First-principles data

The reaction C4H9S* → C4H9* + S* at a full inhibitor layer of butanethiol (bound by BuSH → C4H9S* + ½ H2; 5.6 per nm²) on clean (100) surface of TiN (1.78 nm² cell) was studied in RPBE//r²SCAN+rVV10 (remark: r2SCAN+rVV10 missed its lab check on layers' densities and losses; the products may lie far above their lowest places), where its reaction energy (to the adsorbed products) equals 2.68 eV.
Within RPBE on rescaled r²SCAN geometries, a freestanding 0.73-nm-thick (11-20)-oriented thin film of TaN (P-6m2) (5 atomic layers) (remark: functionals differ widely on its moments) is found to have a largest atomic magnetic moment of 0.30 μB, a lowest atomic magnetic moment (negative if opposed to the largest) of -0.30 μB and a net sum of the atomic magnetic moments (per 10-atom cell) of 0.00 μB.
Within ωB97M-V/SMD//B3LYP-D4, the aqueous cleavage of the Si-Ge bond of Si(GeH3)(OH)2-GeH3 (a cluster model of SiGe) by HO2⁻ (keeping its O-O bond) (3 further explicit waters, etchant at 1 mol/L, associative path) (remark: this method missed its lab check) is found to have an electronic energy of the reactant complex relative to the separated reactants of -82.1 kJ/mol, an electronic energy of the first transition state relative to the separated reactants (Si-O forms) of -52.7 kJ/mol, an electronic energy of the first intermediate relative to the separated reactants (adduct) of -77.2 kJ/mol, an electronic energy of the second transition state relative to the separated reactants (Si-Ge breaks) of -69.4 kJ/mol, an electronic energy of the second intermediate relative to the separated reactants (with the bond broken and a new group on the center) of -85.8 kJ/mol and an electronic energy of the third transition state relative to the separated reactants (H transfer) of -59.9 kJ/mol.
D022 NbAl3 (D022 structure) was studied in r²SCAN + SOC + Boltzmann transport (remark: the same calculation in r2SCAN missed its lab check), where its phonon-limited resistivity at 373 K (along a) equals 33.7 μΩ cm, its phonon-limited resistivity at 373 K (along c) equals 28.2 μΩ cm and its phonon-limited resistivity at 373 K (averaged over directions) equals 31.6 μΩ cm.
Within HSE06 hybrid DFT, a substitutional tungsten impurity at the hafnium site in ZrHfO4 (Pc) (net spin 2 μB at charge 0 and 3 μB at charge -1) (remark: from an extrapolated curve; such values missed their lab check) is found to have a relaxation energy (charge -1, from the geometry of charge 0) of 1.27 eV and a Huang Rhys factor (charge -1, from the geometry of charge 0) of 49.
adsorbed layer of Nb atoms on Si-terminated NbSi2(10-12) (1.53 nm² cell) was studied in r²SCAN+rVV10//rev-vdW-DF2 (remark: not checked against measurements; the surface itself rearranges; lies above a mixture of thinner and denser layers in rev-vdW-DF2; may be far too high, as forms that rebuild the surface were set aside), where its mean formation energy per adsorbate (3.9 per nm², against Nb(s)) equals 0.16 eV, its mean formation energy per adsorbate (9.1 per nm², against Nb(s)) equals 0.26 eV, its mean formation energy per adsorbate (10.4 per nm², against Nb(s)) equals 0.29 eV and its mean formation energy per adsorbate (14.3 per nm², against Nb(s)) equals 0.27 eV.
F on O's site next to N on O's site in beta-Ga2O3 (C2/m) (charge +1, spin 1/2, on the O site with 3 Ga at a mean 1.91 Å and the O site with 3 Ga at a mean 1.87 Å, about C1 symmetry, nucleus: O with 3 Ga at 1.84 to 1.97 Å, 2.69 Å from the atom with the most spin) was studied in HSE06 hybrid DFT, where its isotropic ¹⁷O hyperfine coupling a equals -19.7 MHz, its axial ¹⁷O hyperfine coupling b (A∥ = a + 2b) equals -8.95 MHz, its quadrupole coupling eQVzz/h of ¹⁷O equals 5.52 MHz, its field-gradient asymmetry η equals 0.02, its net spin on the atom (in its Voronoi cell) equals 0.051 electrons and its net s spin on the atom (in its PAW sphere) equals 0.003 electrons.
the gas-phase dissociative electron attachment e⁻ + SiCpMe2 → SiMe2 + Cp⁻ was studied in ωB97M-V//ωB97X-D3(BJ) (remark: not checked against measurements), where its thermochemical threshold energy at 0 K equals 0.07 eV.